crystal	case	method	remark	initial-state chemical shift of the In 1s binding energy from its mean in the defect-free film [eV]	In 1s binding energy shift without final-state effects, relative to the same atom in the absence of the defect [eV]
a-InGaZnO4 at a low density of 5.24 g/cm³	In atom (bonded to 5 O; 2.24 Å from the defect) at an O vacancy (charge +2; the missing O was bonded to 1 In, 1 Ga and 1 Zn; nearest metals In at 2.2 Å, Zn at 2.7 Å, Ga at 2.8 Å, Zn at 3.0 Å and Zn at 3.2 Å)	r²SCAN	not checked against measurements; a learned potential made the glass; without the cell's charged background, about 0.2 eV higher per unit of positive charge; with the core hole its sign may differ	0.56	0.70